Computed values

- parallel bilayer of InSe with its upper layer shifted 5/12 of the cell's long diagonal from AbbA AbbA stacking, under a vertical pressure of 8 GPa, sites lettered from the bottom, anions in capitals, AbbA BccB is at 1/3: r2SCAN+rVV10 (remark: not checked against measurements) energy (enthalpy) relative to AbbA BccB stacking 50.08 meV per unit cell, vdW gap d_vdW (atomic plane to atomic plane) 2.484 Å, potential step (top vacuum minus bottom vacuum) 5.5 mV